Calculated properties

With r²SCAN+rVV10 with HSE06 band edges, we obtain for Cu on In's site in In3AlAs4 [P-43m] (an ordered alloy) (remark: this method missed its lab check on levels) a zero-phonon line (ZPL) for hole capture at q = -2 of 0.73 eV, a dFC (hole capture, initial charge state -2) of 0.10 eV and an emission bandwidth at 300 K for hole capture by a center of charge -2 of 0.17 eV.

With LC-ωPBE-D3(BJ)/SMD//B3LYP-D4 with no outer waters, we obtain for the aqueous conversion of [In(C2H4NO2)2(H2O)2]⁺ (octahedral, singlet, ligand bound by 2 amine N and 2 carboxyl O) to [In(C2H4NO2)(C2H5NO2)(OH)(H2O)2]⁺ (octahedral, singlet, ligand bound by 1 amine N and 2 carboxyl O, protonated at amine N) (balanced by liquid water; ligand, in any protonation state: glycinate) (remark: not checked against measurements) a standard Gibbs free energy change at 25 °C of 25.1 kJ/mol.

Calculations on an H atom (neighbours Ga at 1.69 Å (which has 4 O), Zn at 1.77 Å (3 O); nearest O at 2.62 and 2.69 Å) at an O vacancy holding one H (charge +1; as H on metal; the missing O was bonded to 1 In, 1 Ga and 2 Zn; nearest metals Ga at 1.9 Å, Zn at 2.0 Å, In at 2.3 Å, Zn at 2.6 Å and Ga at 3.5 Å) in InGaZnO4 (amorphous, low density, 5.53 g/cm³) with DFT (r2SCAN) (remark: such values missed their lab check, which had only other elements; a learned potential made the glass) yield a ²H NMR quadrupolar coupling parameter C_Q of 0.057 MHz and an EFG tensor asymmetry of 0.53.

With vdW-DF2, we obtain for NO adsorbed on the clean Ni(111) surface (coverage 1.20 per nm², intact) (remark: the same calculation in r2SCAN+rVV10 missed its lab check) an E_slab+ads − E_slab − E_ads,free of -1.99 eV.

With DFT (r2SCAN), we obtain for the point defect O_N in beta-Si3N4 (charge +1, on the N site with 3 Si at 1.73 Å) (remark: such values missed their lab check; the frozen core may make Si's shifts 10 to 20% too large) a mean initial-state Si 2p binding energy shift of 3 atoms at 1.8 Å from the defect centre, relative to the pristine crystal of 1.30 eV and a Si 2p binding energy shift relative to defect-free bulk in the initial-state approximation (single atom 3.4 Å from the defect centre) of 0.49 eV.

With PBE0-D3(BJ)//ωB97X-D3(BJ), we obtain for Cl-atom loss on electron ionization of gaseous GaCl2(NH3) (products: GaCl(NH3)⁺ + Cl + 2 e⁻) (remark: not checked against measurements) an Eth (thermochemical, 0 K) of 10.63 eV.

With HSE06 ΔSCF on r²SCAN geometries, we obtain for a Zn atom (neighbours O at 1.95, 2.01 and 2.03 Å; H at 1.61 Å; nearest metal Ga at 2.91 Å; 1.61 Å from the defect) at an O vacancy holding two H (charge 0; as two H on metals; the missing O was bonded to 2 In, 1 Ga and 1 Zn; nearest metals Ga at 2.2 Å, Zn at 2.2 Å, In at 2.2 Å, In at 2.3 Å and In at 3.6 Å) in amorphous indium gallium zinc oxide with an atomic ratio of In:Ga:Zn = 10:1:1 (remark: not checked against measurements; a learned potential made the glass) a Zn 2p BE shift vs. mean Zn BE of the defect-free film of 0.24 eV.

Calculations on one F atom replacing one O atom in amorphous In-Ga-Zn oxide (In:Ga:Zn atomic ratio 3:1:2) (at an O site originally bonded to Zn at 1.98 Å, Ga at 2.01 Å, In at 2.08 Å, In at 2.18 Å, Fermi level at the conduction band minimum, against ½F2 and ½O2) with DFT (r2SCAN) (remark: a learned potential made the glass; not checked against measurements; one site in one model; may include the glass's own relaxation) yield a defect formation energy, q = +1 of -0.87 eV.

With PBE0-D3(BJ), we obtain for gaseous Ta(tBu)F4 a coordination bond length Ta-C, central atom to ligand of 2.139 Å, a shortest Ta-F distance, centre to ligand of 1.857 Å, a maximum centre–ligand Ta–F bond distance of 1.880 Å, an IAO charge on the central Ta of 2.06 e and a q_Bader(Ta), central atom of 2.98 e.

Calculations on the point defect P_Mg in rutile MgF2 [P4_2/mnm, #136] with r²SCAN with HSE06 band edges (remark: the host's gap may be too narrow) yield a (0/+1) charge transition level above the VBM of 6.10 eV and a (0/+1) charge transition level below the CBM of 3.36 eV.

With scalar-relativistic CCSD(T), we obtain for the Zn + Kr system (two neutral atoms in free space) (lowest electronic state found, head-on collision, by centre-of-mass energy) (remark: not checked against measurements) a distance of closest approach at 1000 eV of 0.596 Å and a distance of closest approach at 3000 eV of 0.4141 Å.

With ωB97M-V//r²SCAN+rVV10, we obtain for the reaction N-H* + Ru(chd)(CO)3 → N-Ru(CO)3(chd·H)* (with further changes of bonds; Ru(chd)(CO)3 = tricarbonyl(1,3-cyclohexadiene)ruthenium) on AlN(0001) with 0.75 ML NH2 + 0.25 ML NH3 on the surface Al atoms (1.00 nm² cell) (remark: not checked against measurements; includes a surface proton's move; other bonds change too; the polar slab has an unscreened field) an energy of the adsorbed products relative to the separated reactants of 1.42 eV.